DFT results

formula, space group, theory, mixing enthalpy with respect to C2/m SnSi2 and C2/m SnGe2 [meV per atom]
SnSiGe, "Cm, #8", GFN1-xTB (tight binding), -68.02